Compound	System	Method	Remark	Minimum bond distance r_min(Zr–Cl) [Å]	Longest Zr–Cl bond [Å]	Smallest r(Zr–O) to a substrate atom [Å]	d_max(Zr–O_surf) [Å]	Height above the topmost non-hydrogen atom of the adsorbate-free surface [Å]
bare a-InGaZnO4	Zr atom (bonded to 4 Cl, and to 2 O of the surface) of intact adsorbed ZrCl4, adsorption density 0.86 nm⁻²	r²SCAN+rVV10	one small patch, and a learned potential made the glass	2.35	2.62	2.01	2.25	0.5
SiO2 (amorphous, Si-CH3 coverage 4.1 nm⁻²)	Zr atom (bonded to 4 Cl, and to 2 O of the surface) of intact adsorbed ZrCl4, adsorption density 0.69 nm⁻²	r²SCAN+rVV10	one small patch, and a learned potential made the glass; at best metastable, as a reacted form is lower	2.34	2.41	2.39	2.45	0.5
OH-terminated m-HfO2(-111) (terminal OH: 2.3 nm⁻², bridging OH: 2.3 nm⁻²)	Zr atom (bonded to 4 Cl, and to 2 O of the surface) of intact adsorbed ZrCl4, adsorption density 0.76 nm⁻²	r²SCAN+rVV10	at best metastable, as a reacted form is lower; a bond of the surface opens	2.37	2.68	1.98	2.23	0.5